First-principles data

* AcHg₂O (001) surface (space group P4/nmm): r2SCAN meta-GGA workfunction 3.62 eV
* AgS₂V (space group P6₃/mmc): r2SCAN meta-GGA maximum atomic magnetic moment μ_max 0.88 μ_B, net magnetization 0.00 T, absolute spin polarisation at the Fermi level 0.00 %, E(lowest non-FM order) − E(FM) -29 meV per magnetic atom
* thiospinel Cr₂S₄Zn: r2SCAN meta-GGA density ρ 3.95 g/cm^3, energy relative to competing phases -46 meV per atom, atomisation energy per atom 3.97 eV atom⁻¹ [expt.: density 4.045 g/cm³ (kalininite, spinel, natural mineral with minor Cu, V and Sb, calculated from X-ray cell)]
* CaCu2O3 (space group Pmmn): Boltzmann equation in r2SCAN+U (remark: without scattering by spins) κL,max/κL,min at 300 K from the r²SCAN+U phonon BTE 2.78, minimum over directions of the lattice thermal conductivity κl at 300 K from Boltzmann transport using r2SCAN with a Hubbard U correction 3.88 W/m-K, isotropically averaged lattice contribution to the thermal conductivity at 300 K (DFT+U, r2SCAN functional) 8.03 W/m-K
* YNb6Sn6 (space group P6/mmm), (0001) surface: r2SCAN meta-GGA workfunction 4.99 eV
* CdSe₃Zn₂ (space group Cc): r2SCAN+rVV10 density ρ 5.48 g/cm^3, energy relative to competing phases 7 meV per atom, atomisation energy per atom 2.92 eV atom⁻¹
* CsTiVF6 (space group Imma): r2SCANh E_form -3.52 eV atom⁻¹
* AuLi₆ (space group Cmcm): r2SCAN meta-GGA E_form -0.22 eV atom⁻¹
* SrRh2Sb2 (space group P4/nmm), (101) surface: r2SCAN+rVV10 workfunction 3.27 eV
* NTaTi (space group P3m1): r2SCAN, intrinsic part, bands filled at 300 K SHC for spin along the spin-current direction (r2SCAN) 159 ħ/e S/cm, r2SCAN SHC -412 ħ/e S/cm
* AlCOSc (space group P6₃mc): HSE06 hybrid DFT calculated smallest direct gap 3.47 eV, density ρ 3.59 g/cm^3, energy relative to competing phases -30 meV per atom
* orthorhombic Al₂Mo₃O₁₂: r2SCAN+U E_form -2.37 eV atom⁻¹
* In₅Pd₂Sc₄ (102) surface (space group P2/m): r2SCAN meta-GGA workfunction 4.15 eV
* Sc₆Te₂Zn (11-21) surface (space group P-62m): DFT-LDA surface formation energy 1.27 J/m2
* ZrMoP (space group P-62m): anisotropic Eliashberg theory in r2SCAN r2SCAN superconducting critical temperature from the anisotropic Eliashberg equations with any spin–orbit coupling (SOC) correction applied 0.0 K
* Rb4CdCl6 (space group R-3c): r2SCAN meta-GGA net magnetization 0.00 μ_B/atom